{"formula": "CaCuSi3", "sg": "#107", "case": "on the lattice of CaPtSi3", "xc": "optB86b-vdW", "DOS within ~0.2 eV of E_F [states/eV per atom]": 0.214}
{"formula": "BaPdLiGa", "sg": "#160", "xc": "DFT-PBEsol", "DOS within ~0.2 eV of E_F [states/eV per atom]": 0.753, "mean magnitude of the group velocity on the Fermi surface [10⁵ m/s]": 3.319, "modulus of rigidity (Hill average) [GPa]": 13.95, "Hill Young's modulus E_H [GPa]": 37.77, "C11 [GPa]": 86.13, "C12 [GPa]": 47.39}
{"formula": "NbRu2Ni", "sg": "#123", "xc": "DFT (LDA)", "DOS within ~0.2 eV of E_F [states/eV per atom]": 0.861, "mean magnitude of the group velocity on the Fermi surface [10⁵ m/s]": 4.189}
{"formula": "Ti4RuAlC2", "sg": "#187", "xc": "DFT (r2SCAN)", "DOS within ~0.2 eV of E_F [states/eV per atom]": 0.641}
{"formula": "Mo4ZnAlC2", "sg": "#187", "xc": "SOGGA11", "DOS within ~0.2 eV of E_F [states/eV per atom]": 0.506}
{"formula": "IrPdO2", "sg": "R-3m", "xc": "HISS+SOC", "DOS within ~0.2 eV of E_F [states/eV per atom]": 0.091}
{"formula": "PbCdSn2Sb4", "sg": "#82", "case": "+0.8% biaxial strain in the (001) plane", "xc": "DFT-PBEsol", "DOS within ~0.2 eV of E_F [states/eV per atom]": 0.424, "strain energy [meV per atom]": 0.380, "mean biaxial stress (tension positive) [GPa]": 0.206}
{"formula": "HfNb2N", "sg": "#129", "case": "+2% biaxial strain in the (001) plane", "xc": "DFT (LDA)", "remark": "doubtful: the average over energy may be far from the value at the Fermi level itself, and can even change the other way", "DOS within ~0.2 eV of E_F [states/eV per atom]": 0.698}
{"formula": "AlB2-type tantalum diboride", "sg": "#191", "case": "+2.4% biaxial strain in the (10-10) plane, other dimensions held", "xc": "hybrid DFT (HSE06)", "DOS within ~0.2 eV of E_F [states/eV per atom]": 0.306, "mean magnitude of the group velocity on the Fermi surface [10⁵ m/s]": 9.711, "strain energy [meV per atom]": 24.07, "mean biaxial stress (tension positive) [GPa]": 16.77}
{"formula": "Ba2Mn3As2O2", "sg": "I-4m2", "xc": "vdW-DF", "DOS within ~0.2 eV of E_F [states/eV per atom]": 0.373, "spin polarisation near the Fermi level [%]": -51.32, "maximum local spin moment [μ_B]": 4.085}
{"formula": "Ta2Nb2VN5", "sg": "P3m1", "xc": "DFT (r2SCAN)", "DOS within ~0.2 eV of E_F [states/eV per atom]": 0.063}
{"formula": "VAu4", "sg": "I4/mmm", "case": "+1.5% biaxial strain in the (001) plane", "xc": "optB88-vdW", "DOS within ~0.2 eV of E_F [states/eV per atom]": 0.669}
{"formula": "epsilon-dititanium nitride", "sg": "#136", "case": "+1.5% uniaxial strain along [110], other dimensions held", "xc": "hybrid DFT (HSE06)", "DOS within ~0.2 eV of E_F [states/eV per atom]": 0.354, "strain energy [meV per atom]": 3.586, "σ_uniaxial (tensile > 0) [GPa]": 6.210}
{"formula": "RhNi3", "sg": "#139", "xc": "r2SCAN+rVV10", "DOS within ~0.2 eV of E_F [states/eV per atom]": 1.035, "mean magnitude of the group velocity on the Fermi surface [10⁵ m/s]": 3.054, "spin polarisation near the Fermi level [%]": -65.40, "maximum local spin moment [μ_B]": 0.873}
{"formula": "Fe2Mn3Ni", "sg": "#12", "case": "on the lattice of Fe2Pd3Ni", "xc": "rVV10", "DOS within ~0.2 eV of E_F [states/eV per atom]": 2.004, "spin polarisation near the Fermi level [%]": 5.37, "maximum local spin moment [μ_B]": 2.524}
{"formula": "Mo3Pt2Cu3", "sg": "#115", "xc": "BEEF-vdW", "DOS within ~0.2 eV of E_F [states/eV per atom]": 0.659}
{"formula": "Ru3PtAl4", "sg": "#47", "xc": "HSE12s", "DOS within ~0.2 eV of E_F [states/eV per atom]": 0.222}
{"formula": "MgCuGa", "sg": "#107", "xc": "HSEsol", "DOS within ~0.2 eV of E_F [states/eV per atom]": 0.253, "mean magnitude of the group velocity on the Fermi surface [10⁵ m/s]": 11.55}
{"formula": "rhombohedral nickel carbide", "xc": "hybrid DFT (HSE06)", "DOS within ~0.2 eV of E_F [states/eV per atom]": 0.347}
{"formula": "FeGa", "sg": "#221", "xc": "WC+SOC", "remark": "doubtful: the result may owe much to the strain of another method's geometry", "DOS within ~0.2 eV of E_F [states/eV per atom]": 1.271}
{"formula": "ScTiAl6", "sg": "#187", "xc": "hybrid DFT (HSE06)", "DOS within ~0.2 eV of E_F [states/eV per atom]": 0.290}
{"formula": "Ti3PdAg2", "sg": "#123", "xc": "DFT-PBEsol", "DOS within ~0.2 eV of E_F [states/eV per atom]": 1.272, "spin polarisation near the Fermi level [%]": -3.41, "maximum local spin moment [μ_B]": 0.241, "polarization-averaged intraband plasma energy [eV]": 5.288, "in-plane Drude plasma frequency [eV]": 5.516, "ħω_p,c [eV]": 4.801}
{"formula": "LaPd2Al", "sg": "#166", "xc": "DFT (LDA)", "DOS within ~0.2 eV of E_F [states/eV per atom]": 0.538, "mean magnitude of the group velocity on the Fermi surface [10⁵ m/s]": 5.241}
{"formula": "C15 LaNi2", "sg": "Fd-3m", "xc": "LDA (VWN)", "DOS within ~0.2 eV of E_F [states/eV per atom]": 0.587}
{"formula": "NiAs-type titanium monosulfide", "case": "-3.6% uniaxial strain along [1-100], other dimensions held", "xc": "vdW-DF2", "DOS within ~0.2 eV of E_F [states/eV per atom]": 0.712, "mean magnitude of the group velocity on the Fermi surface [10⁵ m/s]": 2.424, "strain energy [meV per atom]": 10.77, "σ_uniaxial (tensile > 0) [GPa]": -6.206}
{"formula": "MnFeO3", "sg": "#146", "xc": "PBEsol+SOC", "DOS within ~0.2 eV of E_F [states/eV per atom]": 0.699, "maximum local spin moment [μ_B]": 3.455, "max. abs. orbital moment on a single atom [μ_B]": 0.045}
{"formula": "Zr2Al3Ge", "sg": "#25", "xc": "HSE12s", "DOS within ~0.2 eV of E_F [states/eV per atom]": 0.387}
{"formula": "La6LuScO2", "sg": "#225", "case": "+1% biaxial strain in the (001) plane", "xc": "DFT-PBEsol", "DOS within ~0.2 eV of E_F [states/eV per atom]": 0.863, "strain energy [meV per atom]": 1.689, "mean biaxial stress (tension positive) [GPa]": 1.021}
{"formula": "LiAgZnIn", "sg": "#216", "case": "on the lattice of PdAgZnIn", "xc": "hybrid DFT (HSE06)", "DOS within ~0.2 eV of E_F [states/eV per atom]": 0.209, "mean magnitude of the group velocity on the Fermi surface [10⁵ m/s]": 14.58}
{"formula": "Tl2VF6", "sg": "#225", "case": "+1.6% uniaxial strain along [111]", "xc": "PBEsol+SOC", "remark": "doubtful: the average over energy may be far from the value at the Fermi level itself, and can even change the other way", "DOS within ~0.2 eV of E_F [states/eV per atom]": 0.866}
{"formula": "Ta4InGeN2", "sg": "P-6m2", "xc": "DFT (r2SCAN)", "DOS within ~0.2 eV of E_F [states/eV per atom]": 0.401}
{"formula": "Pd2NiSn", "sg": "#225", "case": "on the lattice of Pd2AgSn", "xc": "v2-sregTM", "DOS within ~0.2 eV of E_F [states/eV per atom]": 0.689, "mean magnitude of the group velocity on the Fermi surface [10⁵ m/s]": 5.174, "maximum local spin moment [μ_B]": 0.004}